DFT results

| Formula | Symmetry | Theory | Result |
|---|---|---|---|
| indium telluride (In2Te3) | #14 | r2SCAN+rVV10 | band centre from the valence band top (filled shells, Te 5p) -2.36 eV |
| AsBrPo | #156 | r2SCAN+rVV10 | band centre from the valence band top (filled shells, Br 4p) -2.79 eV |
| Ag2SSe3SnSr | #1 | r2SCAN+rVV10 | band centre from the valence band top (filled shells, Se 4p) -3.68 eV; electrons per atom (filled shells, S 3p) 4.9; band centre from the valence band top (filled shells, S 3p) -3.96 eV |
| Cu2Se2SiTe2Zn | #42 | DFT-r2SCAN | band centre from the valence band top (filled shells, Te 5s) -11.98 eV; electrons per atom (filled shells, Te 5p) 4.6; band centre from the valence band top (filled shells, Te 5p) -3.49 eV; electrons per atom (filled shells, Se 4p) 4.8; band centre from the valence band top (filled shells, Se 4p) -4.13 eV |
| cobalt aluminum chromium sulfide (CoAl2Cr3S8) | #160 | DFT-r2SCAN | band centre from the valence band top (filled shells, S 3p) -4.14 eV |
| K2Hg3Si2S8 | C2 | r2SCAN+rVV10 | band centre from the valence band top (filled shells, S 3p) -2.55 eV |
| In2PoSe2 | #109 | r2SCAN+rVV10 | band centre from the valence band top (filled shells, Se 4p) -2.42 eV |
| Cs2GeSe3 | C2/m | r2SCAN+rVV10 | band centre from the valence band top (filled shells, Se 4p) -1.33 eV |
| La3BeCrS7 | P63 | DFT-r2SCAN | band centre from the valence band top (filled shells, S 3p) -2.11 eV |
| Br6CaCs2Ge | #225 | r2SCAN+rVV10 | band centre from the valence band top (filled shells, Br 4p) -1.72 eV |
| alpha-CrI6Tl4 | - | r2SCAN+U+rVV10 | band centre from the valence band top (filled shells, I 5p) -2.22 eV |
| ClLaTe | #129 | r2SCAN+rVV10 | band centre from the valence band top (filled shells, Te 5p) -1.64 eV; electrons per atom (filled shells, Cl 3p) 5.3; band centre from the valence band top (filled shells, Cl 3p) -4.41 eV |
| HgGa2I2 | R-3m | r2SCAN+rVV10 | band centre from the valence band top (filled shells, I 5p) -3.45 eV |
| zinc neptunium iodide (Zn2NpI8) | #12 | r2SCAN+rVV10 | band centre from the valence band top (filled shells, I 5p) -1.75 eV |
| thallium copper manganese chloride (TlCuMnCl5) | #15 | r2SCAN+U+rVV10 | band centre from the valence band top (filled shells, Mn 3d) -3.38 eV; electrons per atom (filled shells, Cl 3p) 5.5; band centre from the valence band top (filled shells, Cl 3p) -2.75 eV |
| AgLaSeSrTe2 | #63 | r2SCAN+rVV10 | band centre from the valence band top (filled shells, Te 5s) -10.36 eV; electrons per atom (filled shells, Te 5p) 4.9; band centre from the valence band top (filled shells, Te 5p) -1.83 eV; electrons per atom (filled shells, Se 4p) 4.9; band centre from the valence band top (filled shells, Se 4p) -2.63 eV |